Q: What does LDA give for Pb2ZrTiO6 in Pmm2 (+1.5% biaxial strain in the (010) plane)?
A: The energy difference ΔE with respect to the unstrained lattice is 3.931 meV atom⁻¹ and the average in-plane stress (tensile positive) is 3.003 GPa.

Task: estimate the PBEsol result for GaP in R-3m (+3.6% biaxial strain in the (0001) plane).
Answer: energy difference ΔE with respect to the unstrained lattice 27.48 meV atom⁻¹ and average in-plane stress (tensile positive) 5.746 GPa

Q: What does SevenNet-0+D3(BJ) (machine-learned potential) give for ordered ZnS0.5Se0.5 in #115 (-1.6% biaxial strain parallel to (001))?
A: The energy difference ΔE with respect to the unstrained lattice is 2.344 meV atom⁻¹ and the average in-plane stress (tensile positive) is -1.119 GPa.

Task: estimate the PET-OMat-S (machine-learned potential) result for alpha-V2O5 in Pmmn (+1% biaxial strain in the (100) plane) (remark: doubtful: it relaxed to a cell whose proportions differ from the given one's by over 8%).
Answer: energy difference ΔE with respect to the unstrained lattice 0.688 meV atom⁻¹ and average in-plane stress (tensile positive) 0.767 GPa

Q: What does rigid-ion Morse (force field) give for Ba3ZrSn2O9 in P4/mmm (-1.2% biaxial strain in the (001) plane)?
A: The energy difference ΔE with respect to the unstrained lattice is 4.616 meV atom⁻¹ and the average in-plane stress (tensile positive) is -4.404 GPa.

Q: What does rigid-ion Morse (force field) give for ordered Sn0.25Ge0.25Si0.5O2 in #6 (-1% biaxial strain parallel to (001))?
A: The energy difference ΔE with respect to the unstrained lattice is 2.741 meV atom⁻¹ and the average in-plane stress (tensile positive) is -4.642 GPa.

Q: What does EAM (force field) give for FeCo9 in Amm2 (-3% uniaxial strain along [010])?
A: The energy difference ΔE with respect to the unstrained lattice is 5.674 meV atom⁻¹ and the uniaxial stress σ (positive in tension) is -6.155 GPa.

Q: What does PBE give for ordered Ge0.375Si0.625 in #6 (under uniaxial strain of -0.8% in the [100] direction)?
A: The energy difference ΔE with respect to the unstrained lattice is 0.609 meV atom⁻¹ and the uniaxial stress σ (positive in tension) is -1.157 GPa.